DFT results

With vdW-DF3-opt2, we obtain for Sr2CuO2ClBr (I4mm) a near-Fermi-level density of states (DOS, window half-width ≈ 0.2 eV) of 0.121 states/eV per atom.
Calculations on a (0001)-oriented Mg₃YCu₃ surface (P6₃/m) (4.4 Å film) with HISS yield a near-Fermi-level density of states (DOS, window half-width ≈ 0.2 eV) of 0.585 states/eV per atom.
Calculations on a (010)-oriented Ba₂SrPd surface (Immm) (12.1 Å film) with SG4 yield a near-Fermi-level density of states (DOS, window half-width ≈ 0.2 eV) of 0.922 states/eV per atom.
With hybrid DFT (HSE06), we obtain for a (100)-oriented WMoCr surface (P4/nmm) (7.6 Å film) a near-Fermi-level density of states (DOS, window half-width ≈ 0.2 eV) of 0.576 states/eV per atom.
With r2SCAN+SOC, we obtain for a (001)-oriented ScPtAl surface (Pnma) (7.5 Å film) a near-Fermi-level density of states (DOS, window half-width ≈ 0.2 eV) of 0.562 states/eV per atom.
Calculations on a (101)-oriented NbAu₂Zn₃ surface (P4/mmm) (11.1 Å film) with r2SCAN+SOC yield a near-Fermi-level density of states (DOS, window half-width ≈ 0.2 eV) of 0.503 states/eV per atom.
Calculations on a (100)-oriented CuAuSn surface (I4/mmm) (8.2 Å film) with DFT (PBEsol) (remark: doubtful) yield a near-Fermi-level density of states (DOS, window half-width ≈ 0.2 eV) of 0.371 states/eV per atom.
With DFT (PBEsol), we obtain for a (11-20) film of Ba2AuCu (about 9 Å thick) a near-Fermi-level density of states (DOS, window half-width ≈ 0.2 eV) of 0.706 states/eV per atom.
With DFT (PBEsol), we obtain for a (11-20)-oriented ordered CrW₀.₅Mo₀.₅N₂ surface (P-6m2) (5.6 Å film) (remark: doubtful) a near-Fermi-level density of states (DOS, window half-width ≈ 0.2 eV) of 0.636 states/eV per atom, a spin polarization near E_F of -0.57 % and a largest on-site spin moment of 1.589 μ_B.
With hybrid DFT (HSE06), we obtain for a (110)-oriented W₅Ir₄Ni surface (P4/mmm) (7.7 Å film) a near-Fermi-level density of states (DOS, window half-width ≈ 0.2 eV) of 0.572 states/eV per atom.
Calculations on a (11-20)-oriented Mn₄NiAuN₂ surface (P-6m2) (5.6 Å film) with hybrid DFT (HSE06) yield a near-Fermi-level density of states (DOS, window half-width ≈ 0.2 eV) of 0.240 states/eV per atom, a spin polarization near E_F of -14.62 % and a largest on-site spin moment of 3.649 μ_B.
With DFT (PBEsol), we obtain for La₃RuSn (P2₁/m) a near-Fermi-level density of states (DOS, window half-width ≈ 0.2 eV) of 0.815 states/eV per atom, a G_Hill of 16.91 GPa, a Young's modulus (Voigt–Reuss–Hill average) of 45.31 GPa, a Poisson's ratio ν_H in the Hill approximation of 0.339, a longitudinal sound speed in the polycrystalline material of 3.049 km/s and a polycrystalline transverse sound velocity of 1.503 km/s.
Calculations on a (11-20)-oriented Ni₆In₂SnSb surface (P-6m2) (4.1 Å film) with DFT (PBEsol) yield a near-Fermi-level density of states (DOS, window half-width ≈ 0.2 eV) of 0.853 states/eV per atom.
Calculations on a (111)-oriented Y₆In₂C surface (Fm-3m) (22.4 Å film) with DFT (r2SCAN) yield a near-Fermi-level density of states (DOS, window half-width ≈ 0.2 eV) of 0.710 states/eV per atom.
Calculations on LaYBi (P4/nmm) with DFT (r2SCAN) yield a near-Fermi-level density of states (DOS, window half-width ≈ 0.2 eV) of 0.840 states/eV per atom.
Calculations on the (11-20) surface of TiV2C2 (R-3m) (7.3 Å film) with HSE03 yield a near-Fermi-level density of states (DOS, window half-width ≈ 0.2 eV) of 0.406 states/eV per atom.
With HLE17, we obtain for a (001)-oriented MnAu₂Ag₆ surface (C2/m) (12.1 Å film) a near-Fermi-level density of states (DOS, window half-width ≈ 0.2 eV) of 0.286 states/eV per atom, a spin polarization near E_F of -21.83 % and a largest on-site spin moment of 4.358 μ_B.
Calculations on the (11-20) surface of Rh3Cu (P-6m2) (8.0 Å film) with hybrid DFT (HSE06) yield a near-Fermi-level density of states (DOS, window half-width ≈ 0.2 eV) of 0.885 states/eV per atom.
Calculations on Cu3Au-type PtNi₃ with HISS yield a near-Fermi-level density of states (DOS, window half-width ≈ 0.2 eV) of 0.289 states/eV per atom, a spin polarization near E_F of -17.55 % and a largest on-site spin moment of 0.945 μ_B.
With DFT (r2SCAN), we obtain for a (10-11)-oriented Fe₂Ir₃ surface (R-3m) (4.6 Å film) a near-Fermi-level density of states (DOS, window half-width ≈ 0.2 eV) of 1.035 states/eV per atom, a spin polarization near E_F of -5.95 % and a largest on-site spin moment of 3.328 μ_B.
With hybrid DFT (HSE06), we obtain for the (101) surface of Cu2SiSe4 (I-42m) (14.2 Å film) a near-Fermi-level density of states (DOS, window half-width ≈ 0.2 eV) of 0.526 states/eV per atom.
Calculations on a (010)-oriented MnFe₄PtNi₂ surface (Cm) (4.1 Å film) with DFT (PBEsol) yield a near-Fermi-level density of states (DOS, window half-width ≈ 0.2 eV) of 1.019 states/eV per atom, a spin polarization near E_F of -44.27 % and a largest on-site spin moment of 3.984 μ_B.
Calculations on a (100)-oriented MgMnP surface (P4/nmm) (9.3 Å film) with DFT (LDA) yield a near-Fermi-level density of states (DOS, window half-width ≈ 0.2 eV) of 0.695 states/eV per atom, a spin polarization near E_F of -0.52 % and a largest on-site spin moment of 2.836 μ_B.
With hybrid DFT (HSE06), we obtain for a (100)-oriented LuCu₂Si₂ surface (I4/mmm) (7.7 Å film) (remark: doubtful) a near-Fermi-level density of states (DOS, window half-width ≈ 0.2 eV) of 0.326 states/eV per atom.